r²SCAN+rVV10 run on TiMoSe4 [C2/m], sheet, 2 layers finished: electronic DOS in a window of about ±0.2 eV centered on the Fermi energy = 0.552 states/eV per atom
vdW-DF-cx run on Ru2LaP2 [I4/mmm], (1 0 1) face, 3.8 Å film finished: electronic DOS in a window of about ±0.2 eV centered on the Fermi energy = 1.013 states/eV per atom
HSEsol run on ε-SnCu3 [Pmmn], (0 0 1) face, 14.3 Å film finished: electronic DOS in a window of about ±0.2 eV centered on the Fermi energy = 0.270 states/eV per atom
r2SCAN run on Ni2MnSc3 [P4/mmm], (1 1 0) face, 8.8 Å film finished: electronic DOS in a window of about ±0.2 eV centered on the Fermi energy = 0.718 states/eV per atom, spin polarisation in the vicinity of the Fermi level = -6.83 %, highest spin magnetic moment among all atomic sites = 3.923 μB
PBEsol run on Sc4CNO2 [I4/mmm], (1 0 0) face, 4.5 Å film (remark: doubtful) finished: electronic DOS in a window of about ±0.2 eV centered on the Fermi energy = 0.315 states/eV per atom
PBEsol run on Ba2YS3, (10-10) film, about 14 Å thick (on the ordered crystal's own axes), with Sr for the outermost Ba finished: electronic DOS in a window of about ±0.2 eV centered on the Fermi energy = 0.330 states/eV per atom
HISS run on NiS2, (100) film, about 9 Å thick, with Se for the outermost S finished: electronic DOS in a window of about ±0.2 eV centered on the Fermi energy = 0.494 states/eV per atom
r2SCAN run on PdZr6Te2 [P-62m], (10-10) face, 20.0 Å film finished: electronic DOS in a window of about ±0.2 eV centered on the Fermi energy = 0.853 states/eV per atom
r2SCAN run on AlMn3V2 [P4/mmm], (1 0 1) face, 8.2 Å film (remark: doubtful) finished: electronic DOS in a window of about ±0.2 eV centered on the Fermi energy = 0.589 states/eV per atom, spin polarisation in the vicinity of the Fermi level = 3.35 %, highest spin magnetic moment among all atomic sites = 3.971 μB
HSE06 run on Zn3Cu2Ni [P-3m1], (10-10) face, 10.6 Å film (remark: doubtful) finished: electronic DOS in a window of about ±0.2 eV centered on the Fermi energy = 0.291 states/eV per atom
OFR2 run on ZrAg5 [P4/mmm] finished: electronic DOS in a window of about ±0.2 eV centered on the Fermi energy = 0.491 states/eV per atom
PBEsol run on MoTi4HfN6 [C2/m], (1 0 0) face, 9.1 Å film finished: electronic DOS in a window of about ±0.2 eV centered on the Fermi energy = 0.357 states/eV per atom
HSE06 run on Sn4AgAuNi2 [C2/m], (0 1 0) face, 10.2 Å film finished: electronic DOS in a window of about ±0.2 eV centered on the Fermi energy = 0.423 states/eV per atom
r2SCAN run on YPt2Ge [P63/mmc], (10-10) surface, 15.0 Å film (remark: doubtful) finished: electronic DOS in a window of about ±0.2 eV centered on the Fermi energy = 0.362 states/eV per atom
TASK run on Ca4YSe5 [I4/m], (110) surface, 13.0 Å film finished: electronic DOS in a window of about ±0.2 eV centered on the Fermi energy = 0.249 states/eV per atom
r2SCAN run on Au2Ni4Si7, (001) film, about 8 Å thick, with Pt for the outermost Ni finished: electronic DOS in a window of about ±0.2 eV centered on the Fermi energy = 0.362 states/eV per atom
BEEF-vdW run on Ga2IrSc [P21/m], (0 0 1) face, 4.8 Å film finished: electronic DOS in a window of about ±0.2 eV centered on the Fermi energy = 0.676 states/eV per atom
BLYP run on Ti2ZrHfN4 [R-3m] finished: electronic DOS in a window of about ±0.2 eV centered on the Fermi energy = 0.403 states/eV per atom
HSE06 run on IrFeB, (100) film, about 8 Å thick (on the ordered crystal's own axes) finished: electronic DOS in a window of about ±0.2 eV centered on the Fermi energy = 0.269 states/eV per atom, spin polarisation in the vicinity of the Fermi level = 7.74 %, highest spin magnetic moment among all atomic sites = 3.201 μB
optB88-vdW run on Zn3Pt [Pmmn] finished: electronic DOS in a window of about ±0.2 eV centered on the Fermi energy = 0.281 states/eV per atom
WC run on Sn2Au3Pd4 [C2/m], (0 1 0) face, 6.2 Å film (remark: doubtful) finished: electronic DOS in a window of about ±0.2 eV centered on the Fermi energy = 0.359 states/eV per atom
HSE06 run on CaMgIn [Pnma], (100) surface, 7.7 Å film finished: electronic DOS in a window of about ±0.2 eV centered on the Fermi energy = 0.471 states/eV per atom
r2SCAN run on AgTi2 [I4/mmm], (1 0 1) face, 5.6 Å film finished: electronic DOS in a window of about ±0.2 eV centered on the Fermi energy = 1.401 states/eV per atom
r2SCAN run on AgAu5, (10-10) film, about 9 Å thick ({11-20} on the underlying hexagonal axes), with Ni for the outermost Au finished: electronic DOS in a window of about ±0.2 eV centered on the Fermi energy = 0.563 states/eV per atom, spin polarisation in the vicinity of the Fermi level = -57.32 %, highest spin magnetic moment among all atomic sites = 0.984 μB
HISS run on AlTa [P63/mmc], (11-20) face, 8.7 Å film (remark: doubtful) finished: electronic DOS in a window of about ±0.2 eV centered on the Fermi energy = 0.404 states/eV per atom
rMS-RPBEl run on TiZrN [Pmmn], (0 1 0) face, 10.3 Å film finished: electronic DOS in a window of about ±0.2 eV centered on the Fermi energy = 0.715 states/eV per atom
r2SCAN run on Mn3MoTi2, (110) film, about 8 Å thick (remark: doubtful) finished: electronic DOS in a window of about ±0.2 eV centered on the Fermi energy = 0.807 states/eV per atom, spin polarisation in the vicinity of the Fermi level = -31.87 %, highest spin magnetic moment among all atomic sites = 3.111 μB
optB86b-vdW run on Hf3Se2 [I4/mmm], sheet, 1 layer (remark: doubtful: the average over energy may be far from the value at the Fermi level itself, and can even change the other way) finished: electronic DOS in a window of about ±0.2 eV centered on the Fermi energy = 0.287 states/eV per atom
PBEsol run on Zr2AuGe2 [P4/mbm], (100) surface, 6.8 Å film finished: electronic DOS in a window of about ±0.2 eV centered on the Fermi energy = 0.764 states/eV per atom
optB88-vdW run on Pd5Rh [Cmmm], (0 1 0) face, 17.4 Å film finished: electronic DOS in a window of about ±0.2 eV centered on the Fermi energy = 2.043 states/eV per atom
PBEsol run on TaV2N [C2/m], (010) surface, 6.5 Å film finished: electronic DOS in a window of about ±0.2 eV centered on the Fermi energy = 0.881 states/eV per atom
r2SCAN run on Ni2Pt7, (11-20) film, about 7 Å thick ({211} on the underlying cubic axes), with Pd for the outermost Pt finished: electronic DOS in a window of about ±0.2 eV centered on the Fermi energy = 1.000 states/eV per atom, spin polarisation in the vicinity of the Fermi level = -32.65 %, highest spin magnetic moment among all atomic sites = 1.289 μB